* bare (111)-oriented iridium surface, ordered monolayer of the carboxylic acid C8H8O2 (R-COOH → RCOO* + ½ H2, R = benzyl), surface density 5.24 molecules per nm², 2 in each cell: r2SCAN+rVV10 on rev-vdW-DF2 geometries (remark: not checked against measurements) work function Φ of the uncoated substrate 5.65 eV
* bare (111)-oriented aluminum surface, ordered monolayer of the carboxylic acid C19H38O2 (R-COOH → RCOO* + ½ H2, R = octadecyl), surface density 4.84 molecules per nm², 1 in each cell: r2SCAN+rVV10 on rev-vdW-DF2 geometries (remark: not checked against measurements) work function Φ of the uncoated substrate 4.21 eV